DFT results

compound, symmetry, case, theory, result
sodium aurate, #63, T = 300 K, r2SCAN meta-GGA, heat-carrier mean free path (median) 11 nm; median velocity of the phonons responsible for heat conduction 3.5 km/s; median relaxation time of heat-carrying phonons 2.8 ps
Al4O15Sc2Sr6, #5, -, r2SCAN meta-GGA, maximum longitudinal piezoelectric modulus e 0.54 C/m²; maximum longitudinal piezoelectric coefficient d_33* 3.3 pC/N; maximum piezoelectric strain constant in shear 5.8 pC/N; absolute value of the hydrostatic piezoelectric charge coefficient 2.7 pC/N; maximum longitudinal piezoelectric voltage coefficient g_33* 23.3 mV m/N; max. thickness-mode k² 1.0 %
Ba2NiOsO6, Fm-3m, -, DFT (PBEsol), room-temperature resistivity 73 μΩ-cm
zinc-blende beryllium selenide, #216, negative charge carriers (e⁻), HSE06 + SOC, peak relaxation-time-normalized power factor at 300 K 8.7 ×10¹⁰ W/(m K² s); peak relaxation-time-normalized power factor at 600 K 24 ×10¹⁰ W/(m K² s); peak relaxation-time-normalized power factor at 900 K 43 ×10¹⁰ W/(m K² s)